Calculated properties

Formula & System & Functional & Remark & Result \\
\hline
the reaction CH3C(C)CHC(CH3)CHO* → CH3C(C)CC(CH3)CHO* + H* on Ru(10-11) & - & optB88-vdW//rev-vdW-DF2 & not checked against measurements & surface reaction energy ΔE, each adsorbate in its own cell -0.11 eV \\
bare TiN(100) slab & reaction Ru(EtCp)2 → C14H17Ru* + H* (by C-H scission, on the surface's metal atoms; Ru(EtCp)2 = bis(ethylcyclopentadienyl)ruthenium) at a full inhibitor layer of ethanol (bound by EtOH → C2H5O* + ½ H2; 6.7 per nm²), A = 1.78 nm² per cell & rev-vdW-DF2//r2SCAN+rVV10 & not checked against measurements; other bonds change too & ΔE, separated reactants → adsorbed products 2.02 eV \\